{"compound": "Ti₄WAl₂C₃ (titanium tungsten aluminum carbide)", "space_group": "R3m, #160", "system": "neutral Al on the W site, 40-atom cell", "method": "DFT-r2SCAN", "density of states within about 0.4 eV of the Fermi level [states/eV per atom]": 0.338}
{"compound": "WTi₂VC₄ (tungsten titanium vanadium carbide)", "space_group": "P1̄, #2", "method": "DFT-r2SCAN", "density of states within about 0.4 eV of the Fermi level [states/eV per atom]": 0.369}
{"compound": "HfTiI6", "space_group": "P-31m", "system": "neutral I vacancy, 24-atom cell", "method": "rVV10", "density of states within about 0.4 eV of the Fermi level [states/eV per atom]": 0.466, "spin polarisation near the Fermi level [%]": 58.74, "net spin moment of the cell [μB]": 3, "largest spin moment on one atom [μB]": 1.085}
{"compound": "TiV2", "space_group": "Fd-3m", "system": "neutral V vacancy, 24-atom cell", "method": "optB88-vdW", "density of states within about 0.4 eV of the Fermi level [states/eV per atom]": 1.582}
{"compound": "MgAuBiTe3", "space_group": "P21/m", "system": "Cd substituting for Mg, 1 in 4", "method": "r2SCAN+SOC", "density of states within about 0.4 eV of the Fermi level [states/eV per atom]": 0.232}
{"compound": "Sn₃Si₄C₃", "space_group": "Cm, #8", "system": "neutral vacancy on the Sn sublattice (site 1 of 3), 30-atom cell", "method": "DFT-PBEsol", "remark": "doubtful: a label or description may not fit the structure that was computed", "density of states within about 0.4 eV of the Fermi level [states/eV per atom]": 0.175}
{"compound": "YCo2In", "space_group": "Pmma", "system": "Ag substituting for In, 1 in 8", "method": "DFT-PBEsol", "density of states within about 0.4 eV of the Fermi level [states/eV per atom]": 1.151, "spin polarisation near the Fermi level [%]": -47.53, "largest spin moment on one atom [μB]": 1.415}
{"compound": "Hf-Cu-Zn compound HfCu₄Zn₄", "space_group": "I4/mmm, #139", "system": "substitutional Li on the Zn site, 1 in 12", "method": "DFT (LDA)", "density of states within about 0.4 eV of the Fermi level [states/eV per atom]": 0.331}
{"compound": "Ca₂Ru₃CoB₄ (calcium ruthenium cobalt boride)", "space_group": "P4̄m2, #115", "system": "substitutional C on the B site (next to 4 Ru), 1 in 16", "method": "r2SCAN+rVV10", "density of states within about 0.4 eV of the Fermi level [states/eV per atom]": 0.436}
{"compound": "Th-Pb compound Th₅Pb₃", "space_group": "P6₃/mcm, #193", "system": "substitutional Zr on the Th site (8-fold site), 1 in 20", "method": "BEEF-vdW", "density of states within about 0.4 eV of the Fermi level [states/eV per atom]": 1.061}
{"compound": "Ba2LaHfO6", "space_group": "C2/m", "system": "Zr substituting for Hf, 1 in 4", "method": "r2SCAN+D3(BJ)-ATM+SOC", "density of states within about 0.4 eV of the Fermi level [states/eV per atom]": 0.843}
{"compound": "Ca-Cu-Ga compound Ca₃Cu₈Ga₃", "space_group": "P1̄, #2", "system": "neutral Cu on the Ga site (4-fold site), 28-atom cell", "method": "SCAN+rVV10", "density of states within about 0.4 eV of the Fermi level [states/eV per atom]": 0.386}
{"compound": "HfZr2", "space_group": "P-62m", "system": "Ta substituting for Zr (next to 6 Hf and 6 Zr), 1 in 24", "method": "DFT-HSE06", "density of states within about 0.4 eV of the Fermi level [states/eV per atom]": 0.721}
{"compound": "TiPtSe₃Te", "space_group": "P3m1, #156", "system": "substitutional Sb on the Pt site, 1 in 4", "method": "DFT-r2SCAN", "density of states within about 0.4 eV of the Fermi level [states/eV per atom]": 0.441}
{"compound": "Rh₂PdSb (rhodium palladium antimonide)", "space_group": "I4/mmm, #139", "method": "HSE12s", "density of states within about 0.4 eV of the Fermi level [states/eV per atom]": 0.668}
{"compound": "Ag-Cu compound Ag₅Cu₄", "space_group": "P3̄m1, #164", "system": "neutral N interstitial, 36-atom cell", "method": "DFT (LDA)", "density of states within about 0.4 eV of the Fermi level [states/eV per atom]": 0.282}
{"compound": "chromium titanium aluminium carbide", "space_group": "P6₃/mmc, #194", "method": "DFT-r2SCAN", "density of states within about 0.4 eV of the Fermi level [states/eV per atom]": 0.473, "spin polarisation near the Fermi level [%]": 38.53, "largest spin moment on one atom [μB]": 1.805}
{"compound": "Nb₄VC₂N₃", "space_group": "Amm2, #38", "system": "neutral vacancy on the Nb sublattice (site 2 of 4), 50-atom cell", "method": "DFT-r2SCAN", "density of states within about 0.4 eV of the Fermi level [states/eV per atom]": 0.501}
{"compound": "Hf₃S₃Se₂Te", "space_group": "P3m1, #156", "method": "rMS-RPBEl", "remark": "doubtful", "density of states within about 0.4 eV of the Fermi level [states/eV per atom]": 0.170}
{"compound": "tantalum(IV) telluride", "space_group": "Cm, #8", "method": "DFT (LDA)", "density of states within about 0.4 eV of the Fermi level [states/eV per atom]": 0.634}
{"compound": "Ti3TaC2", "space_group": "P63/mmc", "system": "neutral Ta-on-Ti antisite (6-fold site), 48-atom cell", "method": "DFT-HSE06", "density of states within about 0.4 eV of the Fermi level [states/eV per atom]": 0.460}
{"compound": "L12 VCo₃", "system": "substitutional Au on the vanadium site, 1 in 8", "method": "rMS-RPBEl", "density of states within about 0.4 eV of the Fermi level [states/eV per atom]": 0.979}
{"compound": "SrCaRu2Ge2", "space_group": "P4mm", "system": "neutral Ca-on-Sr antisite, 24-atom cell", "method": "LAK", "density of states within about 0.4 eV of the Fermi level [states/eV per atom]": 0.378}
{"compound": "CaMgCu", "space_group": "Pbcm", "system": "neutral Ca interstitial, 24-atom cell", "method": "r2SCAN+D3(BJ)-ATM", "density of states within about 0.4 eV of the Fermi level [states/eV per atom]": 0.492}
{"compound": "SnPb₂Se₄ (tin lead selenide)", "space_group": "Cm, #8", "method": "optB88-vdW", "density of states within about 0.4 eV of the Fermi level [states/eV per atom]": 0.309}
{"compound": "Fe3Co3Ni", "space_group": "P1", "system": "Ga substituting for Co (next to 4 Co, 6 Fe and 4 Ni), 1 in 12", "method": "DFT-PBEsol", "density of states within about 0.4 eV of the Fermi level [states/eV per atom]": 0.975, "spin polarisation near the Fermi level [%]": -53.32, "net spin moment of the cell [μB]": 51.19, "largest spin moment on one atom [μB]": 2.619}
{"compound": "HfTaNb₂Ni₄Si₈", "space_group": "I4mm, #107", "method": "DFT (LDA)", "density of states within about 0.4 eV of the Fermi level [states/eV per atom]": 0.581, "largest spin moment on one atom [μB]": 0.000}
{"compound": "CuCoCr₄S₈ (copper cobalt chromium sulfide)", "space_group": "F4̄3m, #216", "system": "neutral vacancy on the S sublattice (next to 3 Cr and 1 Cu), 28-atom cell", "method": "DFT-PBEsol", "remark": "doubtful", "density of states within about 0.4 eV of the Fermi level [states/eV per atom]": 0.429, "spin polarisation near the Fermi level [%]": 62.90, "net spin moment of the cell [μB]": 17.95, "largest spin moment on one atom [μB]": 2.533}
{"compound": "VTeSe₄", "space_group": "P1̄, #2", "method": "r2SCAN+D3(BJ)", "density of states within about 0.4 eV of the Fermi level [states/eV per atom]": 0.379}
{"compound": "FeAg₃C₆N₆", "space_group": "P3̄1m, #162", "system": "substitutional B on the C site, 1 in 12", "method": "DFT-r2SCAN", "density of states within about 0.4 eV of the Fermi level [states/eV per atom]": 0.161, "spin polarisation near the Fermi level [%]": -33.33, "net spin moment of the cell [μB]": 1, "largest spin moment on one atom [μB]": 0.817}
{"compound": "YBiSe (yttrium bismuth selenide)", "space_group": "P4/nmm, #129", "system": "substitutional S on the Se site, 12.5% S", "method": "AM05", "remark": "doubtful: the k-mesh, or the interpolation on it, may be too coarse", "density of states within about 0.4 eV of the Fermi level [states/eV per atom]": 0.160}
{"compound": "Mn₄AuC₂As", "space_group": "P6̄m2, #187", "method": "r2SCAN+rVV10", "density of states within about 0.4 eV of the Fermi level [states/eV per atom]": 0.429, "spin polarisation near the Fermi level [%]": -14.66, "largest spin moment on one atom [μB]": 2.735}